First-principles data

Na2TlNbO4 [I-42m] by mTASK => mean electron mass 0.76 electron masses
C10H10Cl2CdN6O2 [P-1] by rVV10 (remark: doubtful: the cell isn't fully relaxed) => mean electron mass 4.14 electron masses